At the r2SCAN, for its lowest face level, ZrTaC2 [R-3m] shows a surface energy of 1.67 J/m² and a work function of 3.44 eV.

At the r2SCAN meta-GGA level, Al2 Mg1 N2 [R-3m] shows a volume of 11 Å³ per atom.

At the r2SCAN+rVV10 level, the (211) surface of In2GeS4 [Imma] (remark: perhaps lowered by a distortion) shows a surface energy of 0.4 J/m².

At the r2SCAN+rVV10 level, SrNi2Zn3 [P4/nmm] shows a density of 6.09 g/cm³, an energy above competing phases of 132 meV/atom, a cohesive energy of 2.93 eV/atom and a states at Fermi level of 0.47 per eV per atom.

According to r2SCAN+U+rVV10, Mn2 O5 Pb1 [P-1] has a density of 6.39 g/cm³ and an energy above competing phases of -12 meV/atom.

According to r2SCAN+rVV10, the (100) surface of K3BiS3 [P213] has a surface energy of 0.4 J/m².

At the r2SCAN meta-GGA level, Mg21 N30 Ta10 [Cm] shows a bulk modulus of 190 GPa.

According to r2SCAN meta-GGA, interstitial H in Al2 In1 O6 Sc1 [R3] has a binding energy of one added H atom of -2.72 eV, a volume that one added H atom takes up of 5.4 Å³ and a change of the cell's net moment with one H atom added of 1 μB.

At the r2SCAN meta-GGA level, Pt2 Sb1 Sn1 [Pmmn] shows a volume of 21 Å³ per atom.

At the r2SCAN meta-GGA level, Hg2 Nb2 O7 [Fd-3m] shows an energy of formation of -2.0 eV per atom.

According to HSE06 hybrid DFT, Cl5 Cs2 Nd1 [Pnma] (remark: 4f levels left out) has a calculated band gap of 5.9 eV.

According to r2SCAN meta-GGA, S3 Se5 Tl1 V4 [Cm] has a density of 4.65 g/cm³, an energy above competing phases of 31 meV/atom, a cohesive energy of 4.16 eV/atom and a states at Fermi level of 0.12 per eV per atom.

According to optB86b-vdW, Hg1 Te1 [P3₂21] has an energy of formation of -0.1 eV per atom. In the lab, Hg1 Te1 (F-43m) shows a formation enthalpy of -33.9 kJ/mol (298 K).

According to r2SCAN+rVV10, the rhombohedral LaAlO₃ (11-20) surface [R-3c] (remark: about 1.3 eV less on a face of like energy) has a semilocal ionisation energy of 6.84 eV and a semilocal electron affinity of 2.50 eV.

At the HSE06 hybrid DFT level, F48 Mn16 Sr7 Zn1 [P31m] shows a density of 3.67 g/cm³ and an energy above competing phases of 46 meV/atom.

At the r2SCAN meta-GGA level, the Al4 Be2 Ga2 O11 (001) surface [C2/c] shows an ionization potential of 7.2 eV.

At the r2SCAN meta-GGA level, Ba2 Hg1 Se2 [Cmcm] shows an energy of formation of -1.8 eV per atom.

At the r2SCAN meta-GGA level, PaCo3B2 [P6/mmm] shows a volume of 11 Å³ per atom.

At the r2SCAN meta-GGA level, the Ru2 Si2 Sm1 (113) surface [P4/nmm] shows a surface energy of 1.8 J/m².

According to the study of adsorption in HSE06+D4 (starting from r2SCAN's structures), the (100) surface of spinel MgGa2O4 [Fd-3m] has an adsorption energy of NH3 by HSE06+D4 of -0.84 eV.

At the r2SCAN+rVV10 level, C3 Sc3 Ta1 [P2₁/m] shows a shear modulus of 115 GPa and a Young's modulus of 276 GPa.

According to r2SCAN meta-GGA, P1 Ru1 Se1 [P2₁/c] has an energy of formation of -0.7 eV per atom.

According to r2SCAN meta-GGA, Li2 O9 Si4 [P-1] has a mean surface energy of the equilibrium shape of 0.58 J/m², a share of the equilibrium shape on its main form of face of 75 %, a flatness of the equilibrium shape of 5.6, an elongation of the equilibrium shape of 1.08, a sphericity of the equilibrium shape of 0.57 and a formation energy of a 5 nm particle of -2.790 eV per atom.

According to r2SCAN meta-GGA, BAs3N [P312] has an energy of formation of -0.5 eV per atom.